Formula, Space group, Functional, Result
ScNi9Al2, P4/mmm, r²SCAN, average Bader charge of Sc 1.50 e; average Bader charge of Ni -0.62 e; average Bader charge of Al 2.02 e
CaMg4Zn2, #136, r²SCAN, free-carrier plasma energy without interband screening 4.91 eV; minimum unscreened ħω_p over polarizations 4.60 eV; ħω of the lowest plasmon 11.04 eV; LSPR quality factor −ε′/ε″ (λ = 633 nm) 1.5; αs (opaque sample) 21 %; fraction of daylight transmitted by a 10-nm-thick film 26 %
Mn3OF5, #10, r2SCAN+U, E above hull 46 meV/atom; D_calc 4.09 g/cm³
BiFeO3, #6, r2SCAN+U, electron effective mass mn* (density of states) 0.41 m_0; effective density of states at the conduction band edge at 300 K 6.5e+18 per cm³; spacing of the two lowest conduction bands in the spin channel of the CBM 0.42 eV; hole eff. mass 1.4 m_0; mdh* 1.7 m_0; hole effective density of states (Nv) at 300 K 5.8e+19 per cm³
NaCrF6, #62, r2SCAN+U, hole effective density of states (Nv) at 300 K 2.4e+21 per cm³; splitting between the top valence band and the next same-spin band 0.00 eV; ΔE to VB top of opposite spin 1.11 eV
LaRuZn11, #12, r²SCAN, elastic constant C44 77.4 GPa; elastic constant C55 41.7 GPa; elastic constant C66 32.5 GPa; elastic constant C15 -0.3 GPa; elastic constant C25 -1.8 GPa; elastic constant C35 7.4 GPa
CsAg2Br2Cl, Cmcm, r2SCAN+SOC, spin-orbit split-off energy 0.16 eV; VB spin splitting 0.00 meV; linear spin-splitting coefficient for holes 0.00 eV Å; SOC-induced conduction-band spin splitting 0.00 meV; conduction-band spin-splitting coefficient α 0.00 eV Å
SrCrO4, #63, r²SCAN, effective mass of electrons along the crystallographic c axis 1.6 m_0; electron effective mass along [100] 1.7 m_0; electron effective mass me* along the b direction 1.7 m_0